## the aqueous cleavage of the Si-N bond of SiH(OH)2-NHSiH3 (a cluster model of silicon nitride) by H2PO4⁻, 3 further explicit waters, etchant at 1 mol/L, an alternative to the lowest path found, associative path
ωB97M-V/SMD//B3LYP-D4 results
remark: this method missed its lab check; rough, as a constrained structure stands in for a saddle; ωB97M-V's Si-N barriers are far below those from measured etch rates
Gibbs energy of activation at 25 °C taken as the largest increase from the reactants or any preceding minimum: 63.7 kJ/mol

## the aqueous cleavage of the Si-O bond of SiF3-OHf(OH)3 (a cluster model of a silicate of Hf) by acid hydrolysis with H3O⁺, 3 further explicit waters, etchant at 1 mol/L, associative path
ωB97M-V/C-PCM//B3LYP-D4 results
remark: this method missed its lab check; the metal has fewer neighbors than in many solids, so may react far more easily than its film; the metal may hold too few waters; forms with a further bridge, which can be much lower, were left out
Gibbs energy of activation at 25 °C taken as the largest increase from the reactants or any preceding minimum: 59.7 kJ/mol
log10 of the pseudo-first-order Eyring rate constant per bond in s⁻¹ at 25 °C and 1 mol/L etchant: 2.3

## Sn(OH)3-OZn(OH)(H2O)2 cluster (model of an In-, Ga-, Zn- or Sn-based oxide such as IGZO or ITO) undergoing Sn-O bond cleavage by H3PO4 in aqueous solution, 3 added explicit waters, c(etchant) = 1 mol/L, via initial addition of the new group to the metal
ωB97M-V/SMD//B3LYP-D4 results
remark: this method missed its lab check; the metal has fewer neighbors than in many solids, so may react far more easily than its film; the metal may hold too few waters; ωB97M-V's barriers on metals are below measured ones; forms with a further bridge, which can be much lower, were left out
Gibbs energy of activation at 25 °C taken as the largest increase from the reactants or any preceding minimum: 42.2 kJ/mol
log10 of the pseudo-first-order Eyring rate constant per bond in s⁻¹ at 25 °C and 1 mol/L etchant: 5.4

## aqueous oxidation of the Si-Si bond of SiH(OH)-SiH2 in the ring SiH(OH)(SiH2)3 (a cluster model of amorphous silicon) by H2O2, with 3 extra explicit solvent waters and 1 molar etchant, an alternative (concerted oxidation) to the lowest-lying pathway found
r2SCAN-D4/SMD//B3LYP-D4 results
remark: this method missed its lab check
Gibbs energy of activation at 25 °C taken as the largest increase from the reactants or any preceding minimum: 40.2 kJ/mol

## aqueous cleavage of the Si-O bond of SiF-O at a corner of the cube Si8O12, whose other corners bear H (a cluster model of SiO2) by water (helped by H3PO4), explicit solvation by 3 further H2O, 1 mol dm⁻³ etchant, by an associative mechanism
ωB97M-V/SMD//B3LYP-D4 results
remark: this method missed its lab check
Gibbs energy of activation at 25 °C taken as the largest increase from the reactants or any preceding minimum: 76.7 kJ/mol
log10 of the pseudo-first-order Eyring rate constant per bond in s⁻¹ at 25 °C and 1 mol/L etchant: -0.6
base-10 logarithm of the second-order rate constant per bond in L/(mol·s) from the Eyring equation at 25 °C and infinite dilution: -0.6

## the aqueous oxidation of the Si-H bond of Si(OH)3-H by H2O2 with HCl, 3 further explicit waters, etchant at 1 mol/L, its parts already together, an alternative to the lowest path found, multistep oxidation
DLPNO-CCSD(T)/CBS//B3LYP-D4 plus ωB97M-V/SMD solvation results
remark: this method missed its lab check
Gibbs energy of activation at 25 °C taken as the largest increase from the reactants or any preceding minimum: 111.5 kJ/mol

## cleavage of the Ge–Ge bond in the Ge cluster model Ge(GeH3)2(OH)-GeH3 by aqueous NH2O⁻, explicit solvation by 3 further H2O, 1 mol dm⁻³ etchant, by an associative mechanism
ωB97M-V/C-PCM//B3LYP-D4 results
remark: this method missed its lab check; ωB97M-V's barriers for Ge and SiGe are far above those from measured etch rates
Gibbs energy of activation at 25 °C taken as the largest increase from the reactants or any preceding minimum: 70.2 kJ/mol
log10 of the pseudo-first-order Eyring rate constant per bond in s⁻¹ at 25 °C and 1 mol/L etchant: 0.5

## the aqueous cleavage of the Si-O bond of Si-OH at a corner of the cage Si4O6, whose other corners bear H (a cluster model of SiO2) by OH⁻, 3 further explicit waters, etchant at 1 mol/L, associative path
ωB97M-V/SMD//B3LYP-D4 results
remark: this method missed its lab check
Gibbs energy of activation at 25 °C taken as the largest increase from the reactants or any preceding minimum: 64.1 kJ/mol
log10 of the pseudo-first-order Eyring rate constant per bond in s⁻¹ at 25 °C and 1 mol/L etchant: 1.6
base-10 logarithm of the second-order rate constant per bond in L/(mol·s) from the Eyring equation at 25 °C and infinite dilution: 7.8

## aqueous cleavage of the Sn-O bond of Sn(OH)3-OSn(OH)2CH3 (a cluster model of a tin-oxo resist) by HF with H3O⁺, +3 explicit H2O, 1 M etchant in already associated form, alternative to the lowest route found, entering ligand binds the metal first
r2SCAN-D4/SMD//B3LYP-D4 results
remark: this method missed its lab check; the metal has fewer neighbors than in many solids, so may react far more easily than its film; the metal may hold too few waters; ωB97M-V's barriers on metals are below measured ones; forms with a further bridge, which can be much lower, were left out
Gibbs energy of activation at 25 °C taken as the largest increase from the reactants or any preceding minimum: 48.4 kJ/mol

## Si-O acid hydrolysis of Si(OH)3-OH by H3O⁺(aq), with 4 extra explicit water molecules and 1 M etchant, via an associative route other than the lowest route identified
DLPNO-CCSD(T)/CBS//B3LYP-D4 plus ωB97M-V/SMD solvation results
remark: this method missed its lab check; probably too high, as the hydronium must stay beside the bond
Gibbs energy of activation at 25 °C taken as the largest increase from the reactants or any preceding minimum: 80.0 kJ/mol

## rupture of the boron–oxygen bond of B(OH)2–OSi(OH)3, a molecular model of borosilicate glass, through H3O⁺-mediated acid hydrolysis in water, explicit solvation by 6 further H2O, 1 mol dm⁻³ etchant, by an associative mechanism
ωB97M-V/C-PCM//B3LYP-D4 results
remark: this method missed its lab check; probably too high, as the hydronium must stay beside the bond
Gibbs energy of activation at 25 °C taken as the largest increase from the reactants or any preceding minimum: 61.2 kJ/mol
log10 of the pseudo-first-order Eyring rate constant per bond in s⁻¹ at 25 °C and 1 mol/L etchant: 2.1

## aqueous-phase scission of the silicon–oxygen bond in SiF3-OSiH3 (a molecular model for SiO2) by the OH⁻ ion, with 4 extra explicit water molecules and 1 M etchant, via an associative route other than the lowest route identified
PBE0-D3(BJ)/SMD//B3LYP-D4 results
remark: this method missed its lab check; rough, as a constrained structure stands in for a saddle
Gibbs energy of activation at 25 °C taken as the largest increase from the reactants or any preceding minimum: 64.0 kJ/mol

## aqueous-phase H3PO4 attack that cleaves the Hf–O bond of the Hf-silicate model cluster Hf(OH)3-OSi(OH)3, extra explicit H2O: 3, etchant: 1 mol/L, path: alternative to lowest found, mechanism: metal binds incoming group first
PBE0-D3(BJ)/SMD//B3LYP-D4 results
remark: this method missed its lab check; the metal has fewer neighbors than in many solids, so may react far more easily than its film; the metal may hold too few waters; ωB97M-V's barriers on metals are below measured ones; forms with a further bridge, which can be much lower, were left out
Gibbs energy of activation at 25 °C taken as the largest increase from the reactants or any preceding minimum: 52.1 kJ/mol

## aqueous cleavage of the Ge-Ge bond of GeH2-Ge on an edge of a ten-atom cage cut from germanium and capped with H, as on a (100) face (a cluster model of germanium) by HF2⁻, extra explicit H2O: 3, etchant: 1 mol/L, pathway: direct, no adduct
ωB97M-V/C-PCM//B3LYP-D4 results
remark: this method missed its lab check; rough, as its top isn't a saddle; ωB97M-V's barriers for Ge and SiGe are far above those from measured etch rates
Gibbs energy of activation at 25 °C taken as the largest increase from the reactants or any preceding minimum: 139.9 kJ/mol
log10 of the pseudo-first-order Eyring rate constant per bond in s⁻¹ at 25 °C and 1 mol/L etchant: -11.7

## the aqueous cleavage of the In-O bond of InCl2(H2O)-OIn(OH)2(H2O) (a cluster model of In2O3) by OH⁻, 3 further explicit waters, etchant at 1 mol/L, hydrolysis
LC-ωPBE-D3(BJ)/SMD//B3LYP-D4 results
remark: this method missed its lab check; the metal has fewer neighbors than in many solids, so may react far more easily than its film; the metal may hold too few waters; ωB97M-V's barriers on metals are below measured ones; forms with a further bridge, which can be much lower, were left out
Gibbs energy of activation at 25 °C taken as the largest increase from the reactants or any preceding minimum: 24.9 kJ/mol
log10 of the pseudo-first-order Eyring rate constant per bond in s⁻¹ at 25 °C and 1 mol/L etchant: 8.4

## HF-mediated Sn–O bond scission in the SnO2 model cluster Sn(OH)3-OSn(OH)3 in water, extra explicit H2O: 6, etchant: 1 mol/L, path: alternative to lowest found, mechanism: metal binds incoming group first
ωB97M-V/SMD//B3LYP-D4 results
remark: this method missed its lab check; the metal has fewer neighbors than in many solids, so may react far more easily than its film; the metal may hold too few waters; ωB97M-V's barriers on metals are below measured ones; forms with a further bridge, which can be much lower, were left out
Gibbs energy of activation at 25 °C taken as the largest increase from the reactants or any preceding minimum: 58.2 kJ/mol

## aqueous-phase oxidation of SiH-Si at its Si-Si bond (corner site, H-passivated Si10 cluster, (111) model) by H2O2 with NH3, nonconcerted oxidation, 3 additional explicit H₂O, 1 M preformed etchant complex
ωB97M-V/C-PCM//B3LYP-D4 results
remark: this method missed its lab check
Gibbs energy of activation at 25 °C taken as the largest increase from the reactants or any preceding minimum: 80.5 kJ/mol
log10 of the Eyring rate constant per bond (s⁻¹) at 25 °C and 1 M preassociated etchant: -1.3

## oxidation of Si(SiH3)2F-SiH3 (a cluster analogue of silicon) at its Si-Si linkage by H2O2 plus HCl in aqueous media, concerted oxidation pathway, 3 extra explicit waters, 1 mol L⁻¹ pre-associated etchant
ωB97M-V/SMD//B3LYP-D4 results
remark: this method missed its lab check
Gibbs energy of activation at 25 °C taken as the largest increase from the reactants or any preceding minimum: 103.4 kJ/mol
log10 of the Eyring rate constant per bond (s⁻¹) at 25 °C and 1 M preassociated etchant: -5.3

## aqueous-phase scission of the indium–nitrogen bond in In(OH)F(H2O)-NHIn(OH)2(H2O) (a molecular model for InN) by the OH⁻ ion, hydrolysis reaction, 3 additional explicit waters, etchant concentration 1 mol/L
PBE0-D3(BJ)/SMD//B3LYP-D4 results
remark: this method missed its lab check; the metal has fewer neighbors than in many solids, so may react far more easily than its film; the metal may hold too few waters; ωB97M-V's barriers on metals are below measured ones; forms with a further bridge, which can be much lower, were left out
Gibbs energy of activation at 25 °C taken as the largest increase from the reactants or any preceding minimum: 54.6 kJ/mol
log10 of the pseudo-first-order Eyring rate constant per bond in s⁻¹ at 25 °C and 1 mol/L etchant: 3.2

## aqueous cleavage of the Si-O bond of Si(SiH3)3-OH (a cluster model of silicon) by acid hydrolysis with H3O⁺, extra explicit waters: 3, etchant: 1 M, mechanism: direct (no adduct), path: alternative to the lowest found
LC-ωPBE-D3(BJ)/SMD//B3LYP-D4 results
remark: this method missed its lab check; probably too high, as the hydronium must stay beside the bond
Gibbs energy of activation at 25 °C taken as the largest increase from the reactants or any preceding minimum: 74.5 kJ/mol

## Ta–N bond-breaking step in wet etching of surface-oxidized tantalum nitride by aqueous H2O2 (TaO(OH)2-NHTaO(OH)2 cluster, no O–O scission), 3 added explicit waters, c(etchant) = 1 mol/L, via initial addition of the new group to the metal
r2SCAN-D4/SMD//B3LYP-D4 results
remark: this method missed its lab check; the metal has fewer neighbors than in many solids, so may react far more easily than its film; the metal may hold too few waters; ωB97M-V's barriers on metals are below measured ones; forms with a further bridge, which can be much lower, were left out
Gibbs energy of activation at 25 °C taken as the largest increase from the reactants or any preceding minimum: 39.0 kJ/mol
log10 of the pseudo-first-order Eyring rate constant per bond in s⁻¹ at 25 °C and 1 mol/L etchant: 6.0

## hydrolysis of the Ge-H bond of GeH2(SiH3)-H (a cluster model of SiGe) by water assisted by H3PO4 in aqueous solution, extra explicit H2O: 3, etchant: 1 mol/L, pathway: direct, no adduct
ωB97M-V/SMD//B3LYP-D4 results
remark: this method missed its lab check; ωB97M-V's barriers for Ge and SiGe are far above those from measured etch rates
Gibbs energy of activation at 25 °C taken as the largest increase from the reactants or any preceding minimum: 156.4 kJ/mol
log10 of the pseudo-first-order Eyring rate constant per bond in s⁻¹ at 25 °C and 1 mol/L etchant: -14.6
base-10 logarithm of the second-order rate constant per bond in L/(mol·s) from the Eyring equation at 25 °C and infinite dilution: -14.6

## the aqueous cleavage of the Ge-O bond of Ge(OH)3-OGe(OH)3 (a cluster model of GeO2) by HF2⁻, 6 further explicit waters, etchant at 1 mol/L, associative path
ωB97M-V/SMD//B3LYP-D4 results
remark: this method missed its lab check
Gibbs energy of activation at 25 °C taken as the largest increase from the reactants or any preceding minimum: 21.9 kJ/mol
log10 of the pseudo-first-order Eyring rate constant per bond in s⁻¹ at 25 °C and 1 mol/L etchant: 9.0
base-10 logarithm of the second-order rate constant per bond in L/(mol·s) from the Eyring equation at 25 °C and infinite dilution: 9.0

## HF2⁻/NH4⁺ etching of the Ge-H bond of GeH3-H in water, 3 additional explicit water molecules, 1 M preassociated etchant, direct pathway without adduct formation
LC-ωPBE-D3(BJ)/SMD//B3LYP-D4 results
remark: this method missed its lab check; ωB97M-V's barriers for Ge and SiGe are far above those from measured etch rates
Gibbs energy of activation at 25 °C taken as the largest increase from the reactants or any preceding minimum: 130.9 kJ/mol
log10 of the Eyring rate constant per bond (s⁻¹) at 25 °C and 1 M preassociated etchant: -10.1

## breaking of the Si-N bond in a cluster model of SiCN, Si(CH2SiH3)(OH)2-NHSiH3, by H3PO4 with H3O⁺ participation in the aqueous phase, 3 additional explicit water molecules, 1 M preassociated etchant, associative pathway
LC-ωPBE-D3(BJ)/SMD//B3LYP-D4 results
remark: this method missed its lab check; ωB97M-V's Si-N barriers are far below those from measured etch rates
Gibbs energy of activation at 25 °C taken as the largest increase from the reactants or any preceding minimum: 43.7 kJ/mol
log10 of the Eyring rate constant per bond (s⁻¹) at 25 °C and 1 M preassociated etchant: 5.1

## Si-H bond oxidation by Cl2 in water, with the Si(OSiH3)3-H cluster representing silicon's native oxide, one-step oxidation, [etchant] = 1 M, 3 extra explicit H2O
LC-ωPBE-D3(BJ)/SMD//B3LYP-D4 results
remark: this method missed its lab check
Gibbs energy of activation at 25 °C taken as the largest increase from the reactants or any preceding minimum: 47.6 kJ/mol
log10 of the pseudo-first-order Eyring rate constant per bond in s⁻¹ at 25 °C and 1 mol/L etchant: 4.5

## the aqueous cleavage of the Si-O bond of Si(NH2)2(OH)-OSiH3 (a cluster model of silicon oxynitride) by OH⁻ with N(CH3)4⁺, 3 further explicit waters, etchant at 1 mol/L, its parts already together, associative path
PBE0-D3(BJ)/SMD//B3LYP-D4 results
remark: this method missed its lab check
Gibbs energy of activation at 25 °C taken as the largest increase from the reactants or any preceding minimum: 55.0 kJ/mol
log10 of the Eyring rate constant per bond (s⁻¹) at 25 °C and 1 M preassociated etchant: 3.1

## Si-Si scission by HF2⁻(aq) (Si model cluster: Si(OH)3-Si(SiH3)3), explicit solvation by 3 further H2O, 1 mol dm⁻³ etchant, by an associative mechanism
r2SCAN-D4/SMD//B3LYP-D4 results
remark: this method missed its lab check
Gibbs energy of activation at 25 °C taken as the largest increase from the reactants or any preceding minimum: 42.1 kJ/mol
log10 of the pseudo-first-order Eyring rate constant per bond in s⁻¹ at 25 °C and 1 mol/L etchant: 5.4

## the aqueous cleavage of the Si-Si bond of SiH2F-SiH3 (a cluster model of silicon) by HF with H3O⁺, 3 further explicit waters, etchant at 1 mol/L, its parts already together, associative path
r2SCAN-D4/SMD//B3LYP-D4 results
remark: this method missed its lab check
Gibbs energy of activation at 25 °C taken as the largest increase from the reactants or any preceding minimum: 115.4 kJ/mol
log10 of the Eyring rate constant per bond (s⁻¹) at 25 °C and 1 M preassociated etchant: -7.4

## the aqueous cleavage of the Zr-O bond of Zr(OH)3-OZr(OH)3 (a cluster model of ZrO2) by H3PO4, no further explicit waters, etchant at 1 mol/L, a path on which the metal first binds the new group
ωB97M-V/SMD//B3LYP-D4 results
remark: this method missed its lab check; the metal has fewer neighbors than in many solids, so may react far more easily than its film; the metal may hold too few waters; ωB97M-V's barriers on metals are below measured ones; forms with a further bridge, which can be much lower, were left out
maximum Gibbs energy rise from the reactants or any on- or off-path minimum to a later transition state at 25 °C: 58.5 kJ/mol
log10 of the pseudo-first-order Eyring rate constant per bond in s⁻¹ at 25 °C and 1 mol/L etchant: 2.5

## the aqueous cleavage of the Si-O bond of SiF3-OHf(OH)3 (a cluster model of a silicate of Hf) by HF with H3O⁺, 3 further explicit waters, etchant at 1 mol/L, its parts already together, associative path
LC-ωPBE-D3(BJ)/SMD//B3LYP-D4 results
remark: this method missed its lab check; the metal has fewer neighbors than in many solids, so may react far more easily than its film; the metal may hold too few waters; forms with a further bridge, which can be much lower, were left out
Gibbs energy of activation at 25 °C taken as the largest increase from the reactants or any preceding minimum: 40.0 kJ/mol
log10 of the Eyring rate constant per bond (s⁻¹) at 25 °C and 1 M preassociated etchant: 5.8

## hydrolytic cleavage of the B–N bond of the BN cluster B(NH2)2-NHB(NH2)2 in aqueous solution, aided by H3PO4, with 3 extra explicit water molecules and 1 M etchant, via an associative route other than the lowest route identified
LC-ωPBE-D3(BJ)/SMD//B3LYP-D4 results
remark: this method missed its lab check
Gibbs energy of activation at 25 °C taken as the largest increase from the reactants or any preceding minimum: 66.0 kJ/mol